V_O defect in amorphous Ga2O3, number of atoms: 180, sample index: 4 / HISS (remark: a learned potential made the glass; not checked against measurements; corrected for the glass's own relaxation; a lower path may be missing) / long-range migration barrier from the deepest site (charge +2): 1.68 eV
interstitial H in amorphous In-Ga-Sn-Zn oxide (In:Ga:Sn:Zn = 2:1:1:2), 145-atom sample no. 5 / HSE06 (relaxed in HSE06) (remark: a learned potential made the glass; the activation energy is too high, to judge by measurements on In-Ga-Zn oxides) / long-range migration barrier from the deepest site (charge +1): 1.39 eV
hydrogen interstitial (H_i) in amorphous In-Sn oxide with In:Sn = 5:1, mean across samples / HISS (remark: a learned potential made the glass; the activation energy is too high, to judge by measurements on In-Ga-Zn oxides) / long-range migration barrier from the deepest site (charge +1): 1.56 eV
H_i defect in amorphous In-Sn-Zn oxide, cation ratio In:Sn:Zn = 3:1:2, mean across samples / DFT-HSE06 (remark: a learned potential made the glass; the activation energy is too high, to judge by measurements on In-Ga-Zn oxides) / long-range migration barrier from the deepest site (charge +1): 1.18 eV
interstitial H in amorphous Sn-Zn oxide (Sn:Zn = 1:2), 154-atom sample no. 4 / DFT-r2SCAN (remark: a learned potential made the glass; the activation energy is too high, to judge by measurements on In-Ga-Zn oxides) / long-range migration barrier from the deepest site (charge +1): 1.06 eV
interstitial H in amorphous In-Hf oxide (In:Hf = 5:1), 155-atom sample no. 6 / DD-PBE0 (remark: a learned potential made the glass; the activation energy is too high, to judge by measurements on In-Ga-Zn oxides) / long-range migration barrier from the deepest site (charge +1): 1.60 eV